r2SCAN meta-GGA predicts that strontium gallium tantalate in #87 has a lowest optical-branch frequency at the BZ center (negative for an imaginary mode) of 17.87 cm⁻¹, a lattice thermal conductivity (κxx + κyy + κzz)/3 at room temperature of 4.559 W/(m·K), a phonon thermal conductivity κph in the plane normal to c at room temperature of 4.236 W/(m·K), a c-axis lattice thermal conductivity at room temperature of 5.205 W/(m·K) and a κl,avg (300 K, no isotope scattering) of 4.567 W/(m·K).
MACE-MPA-0 (machine-learned potential) gives GaTa in #63 a lowest optical-branch frequency at the BZ center (negative for an imaginary mode) of 78.77 cm⁻¹.
DFT (PBEsol) gives Ba2SrCa in P4mm a lowest optical-branch frequency at the BZ center (negative for an imaginary mode) of 56.61 cm⁻¹.
PET-OMat-S (machine-learned potential) gives Cd3Mg2S5 in #166 a lowest optical-branch frequency at the BZ center (negative for an imaginary mode) of 52.57 cm⁻¹.